Computed values

| Crystal | Space group | System | Functional | Remark | Mean in-plane stress (negative in compression) [GPa] |
|---|---|---|---|---|---|
| Zn4InScO7 | P63/mmc | +3% biaxial strain in the (0001) plane | r²SCAN | - | 7.957 |
| tin molybdenum sulfide (SnMoS$_4$) | P-6m2, #187 | (0001) biaxial strain, ε$_∥$ = +2.4%, ε$_⊥$ = 0 | rev-vdW-DF2 | - | 4.996 |
| potassium cadmium antimonide (KCdSb) | P4/nmm, #129 | (001) biaxial strain, ε$_∥$ = +3%, ε$_⊥$ = 0 | WC | - | 1.781 |
| SnGeS$_2$ | Cm, #8 | (001) biaxial strain, ε$_∥$ = +1.5%, ε$_⊥$ = 0 | r²SCAN | doubtful: it relaxed to a cell whose proportions differ from the given one's by over 8% | 1.049 |
| Ba2LaCu3O7 | Pmmm | +3% biaxial strain in the (001) plane | GGA-PBEsol | - | 7.285 |
| Hf4SSe7 | P3m1 | -1% biaxial strain in the (0001) plane | optB88-vdW | - | -1.430 |
| AgCu2Sn | Amm2 | -1.5% biaxial strain in the (100) plane | GGA-PBEsol | doubtful | -2.154 |
| In$_2$GeSiO$_7$ | Cm, #8 | (001) biaxial strain, ε$_∥$ = +2%, ε$_⊥$ = 0 | GGA-PBEsol | - | 5.558 |
| AlBN2 | Pm | -1.2% biaxial strain in the (001) plane | DFT-LDA | doubtful: it relaxed to a cell whose proportions differ from the given one's by over 8% | 5.710 |
| SiGe | P3m1, #156 | +3% equibiaxial strain in (11-20) | GGA-PBEsol | - | 5.033 |
| rhenium molybdenum oxide (ReMoO$_6$) | Cmmm, #65 | -1.5% equibiaxial strain in (100) | GGA-PBE | - | -7.308 |
| scheelite hafnium germanate | - | (001) biaxial strain, ε$_∥$ = +3%, ε$_⊥$ = 0 | GGA-PBEsol | - | 16.03 |